Computed values

compound & symmetry & functional & remark & alloy formation enthalpy from the P$\bar{4}$2m parent compounds AgIn$_5$S$_4$Se$_4$ and AgGa$_5$S$_4$Se$_4$ [meV/atom] \\
\hline
AgIn2Ga3S4Se4 & P2 & PBEsol+D3 & doubtful: it includes the strain energy of another functional's geometry & 4.152 \\